Computed values

1. CaBi2HfO6 (R3), -3.6% biaxial strain in the (0001) plane, other dimensions held: DFT-HSE06 calculated smallest direct gap 4.350 eV, mean in-plane stress, positive in tension -9.498 GPa
2. Sr-Pd-Al compound SrPd2Al (P63/mmc, No. 194): DFT-PBEsol bulk modulus 60 GPa
3. HfWTi2Si4 (hafnium tungsten titanium silicide) (Pm, No. 6): DFT-HSE06 formation energy -0.59 eV per atom
4. ZrV2N (zirconium vanadium nitride) (P4/nmm, No. 129): DFT-PBEsol volume 12.7 Å³ per atom
5. LaLuAg2Cu2Zn6 (Imm2), +0.8% biaxial strain in the (010) plane: DFT-r2SCAN density of states within about 0.4 eV of the Fermi level 0.457 states/eV per atom, energy relative to the unstrained cell 1.062 meV/atom, mean in-plane stress, positive in tension 1.172 GPa
6. Ba2CrNbOS5 (I4mm, No. 107): DFT (LDA) (remark: not the ground state) magnetic moment 0.29 μB per atom
7. ZrNiAgAl (P-6m2): r2SCAN+rVV10 volume 16.3 Å³ per atom
8. La-Cd compound La3Cd2 (I4/mmm, No. 139): HSEsol lowest optical phonon at the zone centre (negative if imaginary) 45.03 cm⁻¹